Simulation summary

r2SCAN predicts that the neutral point defect Sn(i) in Rh2ZnSn4 [R-3m, No. 166] (supercell size: 28 atoms, reference: pure elements) has an energy of formation of 0.9 eV. HSE06 gives the neutral point defect V(Cu) in CaCu2Al [P63/mmc, No. 194] (supercell size: 32 atoms, reference: pure elements) (remark: doubtful: it includes the strain energy of another functional's geometry) an energy of formation of 0.9 eV. PET-OMat-S (machine-learned potential) gives the neutral point defect Sn(Ir) in Sc3Ir2CoSn3 [P-62m, No. 189] (supercell size: 27 atoms, reference: pure elements) an energy of formation of 1.3 eV. r2SCAN gives the neutral point defect Ga(Sc) (17-fold site) in Sc3Cu6Ga5 [C2/m, No. 12] (supercell size: 28 atoms, reference: pure elements) an energy of formation of 2.6 eV. PET-OMat-S (machine-learned potential) predicts that a neutral Pd-on-Pt antisite in HfPtPdCu [I-4m2] (32-atom cell, from the pure elements) has an energy of formation of 0.5 eV. r2SCAN gives the neutral point defect Ta(Nb) (site 2 of 4) in Ta3Nb5P8 [Amm2, No. 38] (supercell size: 32 atoms, reference: pure elements) an energy of formation of 0.2 eV. LDA gives a neutral Si vacancy (site 3 of 9) in SnGe2Si13 [Cm] (32-atom cell, from the pure elements) (remark: doubtful: it includes the strain energy of another functional's geometry) an energy of formation of 3.3 eV. PBEsol gives the neutral point defect N(i) in CaY8 [I4/mmm, No. 139] (Y-rich limit, 27-atom supercell) an energy of formation of -3.2 eV. r2SCAN gives the neutral point defect V(Li) in LiScTi2O6 [R3, No. 146] (supercell size: 40 atoms, reference: pure elements) an energy of formation of 5.8 eV. vdW-DF-cx predicts that the neutral point defect H(i) in Pd5CuAl6 [P2/m, No. 10] (supercell size: 24 atoms, reference: pure elements) (remark: doubtful: it includes the strain energy of another functional's geometry) has an energy of formation of 0.9 eV. LDA predicts that the neutral point defect S(Sn) in a sheet of ZrSnS4 (supercell size: 36 atoms, reference: pure elements) (remark: doubtful: it includes the strain energy of another functional's geometry) has an energy of formation of 2.5 eV. HSE06 predicts that the neutral point defect V(Ga) in Sc3Rh4Ga [R-3m, No. 166] (supercell size: 32 atoms, reference: pure elements) (remark: doubtful: it includes the strain energy of another functional's geometry) has an energy of formation of 3.4 eV. PET-MAD-S 1.6 (machine-learned potential) gives the neutral point defect V(Hf) in Be2Hf [P6/mmm, No. 191] (Hf-rich limit, 36-atom supercell) an energy of formation of 5.3 eV. PET-OMat-S (machine-learned potential) gives the neutral point defect Ag(Mg) (next to 6 Ag and 2 Mg) in Mg4Ag3 [R-3, No. 148] (Ag-rich limit, 28-atom supercell) an energy of formation of -0.2 eV. PET-OMat-S (machine-learned potential) gives the neutral point defect V(Se) (4-fold site) in Cs2Li2ThSe4 [C2/m, No. 12] (supercell size: 27 atoms, reference: pure elements) an energy of formation of 4.4 eV. vdW-DF2 predicts that the neutral point defect V(Ni) in Sr3NiAg [P-1, No. 2] (supercell size: 30 atoms, reference: pure elements) (remark: doubtful: it includes the strain energy of another functional's geometry) has an energy of formation of 0.5 eV. PBEsol gives a neutral Ba vacancy in BaCuN [P42/mmc] (24-atom cell, from the pure elements) an energy of formation of 3.6 eV. r2SCAN gives the neutral point defect V(O) (site 1 of 2) in BaMoO3 [P63/mmc, No. 194] (supercell size: 40 atoms, reference: pure elements) an energy of formation of 6.1 eV. LDA gives the neutral point defect V(C) (site 3 of 5) in Si6C5Ge [Pm, No. 6] (supercell size: 24 atoms, reference: pure elements) (remark: doubtful: it includes the strain energy of another functional's geometry) an energy of formation of 3.2 eV. WC predicts that the neutral point defect Ga(Al) in MgGaAlSe3Te [P1, No. 1] (supercell size: 35 atoms, reference: pure elements) (remark: doubtful: it includes the strain energy of another functional's geometry) has an energy of formation of 0.6 eV. LDA predicts that the neutral point defect Cl(i) in Na2H4AlO4Cl [P4/nmm, No. 129] (supercell size: 48 atoms, reference: pure elements) (remark: doubtful: it includes the strain energy of another functional's geometry) has an energy of formation of 1.4 eV. PET-OMat-S (machine-learned potential) gives the neutral point defect Ta(Cu) (next to 3 Cu, 8 Ni and 1 Ta) in TaNi6Cu5 [P2/m, No. 10] (supercell size: 24 atoms, reference: pure elements) an energy of formation of -0.6 eV. HSE06 gives the neutral point defect Pd(Pt) in BaPt4Pd8 [C2/m, No. 12] (supercell size: 26 atoms, reference: pure elements) (remark: doubtful: it includes the strain energy of another functional's geometry) an energy of formation of 0.2 eV. PET-OMat-S (machine-learned potential) gives the neutral point defect V(Ba) (next to 1 Ge and 3 Si) in Ba4SiGe [R-3m, No. 166] (supercell size: 24 atoms, reference: pure elements) an energy of formation of 1.5 eV.